Calculations on the (11-20) facet of NaSmSe2 (space group #166) (film thickness 6.3 Å) with DFT-PBEsol yield an electron work function of 4.28 eV.
Calculations on a (010)-oriented film of Ir2MnTe6 (≈8-Å-thick layer with the outermost Ir substituted by Ru, indices in the ordered crystal's lattice basis) with DFT-HSE06 (remark: doubtful) yield an electron work function of 4.81 eV.